Computed values

RPBE run on model 3 of the SiO2/Si(001) interface, Si dangling bond (backed by three Si, a model of the Pb1 centre) near the interface, 1.0 Å into the Si from interface 1, total charge 0, reaction: Si• + H2 → Si-H + H (remark: one path at one site in one model; the same calculation in HSE06 missed its lab check) finished: energy barrier from the initial state to the transition state = 1.33 eV, E_TS − E_FS = 0.17 eV, energy difference between final and initial states, E_f − E_i = 1.15 eV
HSE06 ΔSCF run on Al2O3/In-terminated InP(001), O atom (bonded to 3 Al at 1.76 to 1.93 Å; 5.7 Å into the amorphous Al2O3 from the interface) in a stack (remark: atoms' shifts narrowly missed their lab check; one small model of the interface) finished: O 1s XPS peak shift towards higher binding energy from the average position inside the amorphous Al2O3 = -0.59 eV
RPBE ΔSCF on r²SCAN+rVV10 geometries run on bare W(110) surface, N atom (in C2H6N; bonded to 2 C, and to 2 W of the surface) of the adsorbed product of the step Hf(NMe2)4 → Hf(NMe2)3* + NMe2*, coverage = 0.88/nm2 (remark: its lab check passed, but had no case like this; the product may have lower forms) finished: N 1s BE (vs. E_F, one-point calibration to experiment) = 398.68 eV
HSE06 at r²SCAN's lattice run on rutile GeO2 (P42/mnm, #136), interstitial hydrogen (H_i), charge +1, Cs symmetry, local vibrational mode: the 3rd highest of 4, a bend or wag of H across its bond to O finished: mode frequency (harmonic) = 964 cm^-1
DD-PBE0 run on an O vacancy holding two H in amorphous In-Ga-Zn oxide (In:Ga:Zn = 1:2:1), 8 sampled sites that can trap electrons, Fermi level at the conduction band minimum (remark: a learned potential made the glass; not checked against measurements) finished: share of sites most stable in charge state 0 = 50 %, share of sites most stable in charge state +2 = 50 %
PBEsol + Boltzmann transport with a constant relaxation time run on In2PdSr (Cmcm, #63), relaxed using the r2SCAN functional, a the shortest axis and b the longest (remark: the same calculation in r2SCAN missed its lab check on Hall coefficients for a constant mean free path) finished: ordinary R_H (B ∥ a, B → 0, 295 K) = -0.142 ×10⁻¹⁰ m³/C, weak-field ordinary Hall coefficient at 295 K with the magnetic field along the b axis = 4.42 ×10⁻¹⁰ m³/C, ordinary Hall resistivity per unit field ρ_H/B at 295 K for weak B along c (negative for electron-like conduction) = 1.36 ×10⁻¹⁰ m³/C, ordinary ⟨R_H⟩ (295 K, B → 0, orientation average) = 1.88 ×10⁻¹⁰ m³/C
r²SCAN+rVV10 run on wurtzite AlN with Ca on 4.17% of the cation sites and Zr on 4.17% of the cation sites, stress-free, one quasi-random Al44Ca2Zr2N48 cell, uniform polarization reversal through the layered hexagonal structure finished: mean anion displacement relative to the cations = 1.158 Å, average effective charge carried by an anion during switching = -2.98 e
LAK ΔSCF on r²SCAN geometries run on amorphous oxide of In and Zn in the atomic ratio 5:1, O atom (neighbours Zn at 2.07 Å (which has 5 O), In at 2.10 Å (4 O), In at 2.21 Å (5 O), In at 2.22 Å (5 O); 3.75 Å from the defect) at interstitial H (charge -1; as H on metal; nearest metals In at 1.9 Å, In at 1.9 Å, Zn at 2.8 Å, Zn at 2.9 Å and In at 3.1 Å) (remark: not checked against measurements; a learned potential made the glass; usually not the lowest form at this charge; includes a lasting rearrangement of the glass; without the cell's charged background, about 0.2 eV higher per unit of positive charge) finished: ΔBE(O 1s) relative to the O mean in the defect-free film = -0.26 eV
r²SCAN ΔSCF run on amorphous multicomponent oxide with In, Ga and Zn cations in a mole ratio of 10:1:1, O atom (neighbours In at 2.14 Å (which has 5 O), In at 2.17 Å (5 O), In at 2.22 Å (5 O), In at 2.31 Å (6 O); 2.76 Å from the defect) at an O vacancy holding one H (charge +1; as H on metal; the missing O was bonded to 2 In and 1 Ga; nearest metals Ga at 2.0 Å, In at 2.4 Å, In at 2.7 Å, In at 3.1 Å and In at 3.3 Å) (remark: not checked against measurements; a learned potential made the glass; without the cell's charged background, about 0.2 eV higher per unit of positive charge) finished: ΔBE(O 1s) relative to the O mean in the defect-free film = 0.24 eV
HSE06 + transition-state theory with a kT/h prefactor run on an N vacancy near the interface of Al2O3 on GaN(0001), 4.1 Å into the GaN from interface 1, the Ga face, (0001), of GaN against Al2O3, total charge +1, reaction: the N vacancy + H2 → 2 H on its cations (remark: one path at one site in one model; the H2 is bound to the site; not checked against measurements) finished: log10 of the ZPE-corrected reverse rate constant in s⁻¹ at 125 °C = -11.4, log10 of the ZPE-corrected reverse rate constant in s⁻¹ at 400 °C = -1.3
HSE06 on r²SCAN geometries run on Si (Fd-3m, #227), sheared along [1-10] on (110), cell otherwise free to relax (remark: on a coarse k-mesh that may miss the band edges) finished: band gap at the r2SCAN maximum stress = 0.00 eV
hybrid DFT (HSE06) run on ZnInGaO4 (R3m), N on O's site, on the 3a site with 3 Ga neighbours at a mean 1.91 Å (remark: a charge may not be stable; not checked against measurements) finished: q_max (stable charge states) = 1 e
r²SCAN with semicore states run on amorphous In-Ga-Zn oxide (In:Ga:Zn = 1:4:1), O atom (bonded to 1 In, 1 Ga and 2 Zn at 1.86 to 2.20 Å), defect-free, quenched sample 2 (remark: such values missed their lab check; a learned potential made the glass) finished: ¹⁷O quadrupolar coupling constant C_Q = -3.06 MHz
r²SCAN-D4/SMD//B3LYP-D4 with no outer waters run on the aqueous conversion of [Zr(OH)2(H2O)6]²⁺ (dodecahedral, singlet) to [Zr(OH)2(H2O)4]²⁺ (octahedral, singlet), balanced by liquid water (remark: not checked against measurements) finished: standard Gibbs free energy change at 25 °C = -4.3 kJ/mol
transition-state theory on r²SCAN+rVV10 run on sp²-bonded a-BN, reaction B-N + NH3 → B-NH2 + H-N of one molecule with one B-N bond, single site chosen for a low-energy TS and product: bond length 1.51 Å, B under attack bound to 3 N, departing N bound to 3 B with angles of 105° and 135° to that bond (remark: not checked against measurements; the glass is a bond-switching model; may be several orders of magnitude too high; the highest of 2 saddles; no tunnelling or back reaction) finished: log10 of the reaction rate per bond in s⁻¹ at 25 °C, in equilibrium with the gas at 1 bar = 4.2
PBE0-D3(BJ)//ωB97X-D3(BJ) run on reactant complex of the gas-phase ligand exchange Cu(Me-amd) + BH3 → CuH + BH2N(C(CH3)(NCH3))(CH3), singlet; Me-amd: N,N'-dimethylacetamidinate (remark: not checked against measurements) finished: relative enthalpy ΔH at 298 K (isolated reactants taken as zero) = -127.6 kJ/mol